{"compound": "a-InGaZnO4 (cooling rate 270 K/ps)", "system": "O atom (bonded to 3 In; to 3 In and 1 Zn without the defect; 1.86 Å from the defect) at an O vacancy holding two H (charge +2; as one H on metal and a hydroxyl; the missing O was bonded to 1 In, 1 Ga and 2 Zn; nearest metals Ga at 1.8 Å, Zn at 2.1 Å, In at 2.3 Å, Zn at 2.5 Å and Zn at 3.3 Å)", "method": "r2SCAN meta-GGA", "remark": "not checked against measurements; a learned potential made the glass; without the cell's charged background, about 0.2 eV higher per unit of positive charge; with the core hole its sign may differ", "initial-state O 1s core-level binding energy shift relative to the O average in the defect-free film [eV]": -0.06, "change in the atom's initial-state O 1s binding energy on introducing the defect [eV]": 0.14}